Simulation summary

According to r²SCAN, an O atom (bonded to 2 In and 2 Zn; 3.09 Å from the defect) at an O vacancy holding two H (charge 0; as two H on metals; the missing O was bonded to 2 In and 2 Zn; nearest metals Zn at 2.0 Å, In at 2.1 Å, Zn at 2.5 Å, In at 2.7 Å and In at 3.4 Å) in amorphous indium zinc oxide with an atomic In:Zn ratio of 1:1 (remark: not checked against measurements; a learned potential made the glass; the structure isn't a minimum in HSE06; with the core hole its sign may differ) has an initial-state contribution to the O 1s binding energy shift from the average over O atoms in the defect-free film of -0.15 eV and an initial-state chemical shift of the O 1s XPS binding energy from the same atom's defect-free value of -0.07 eV.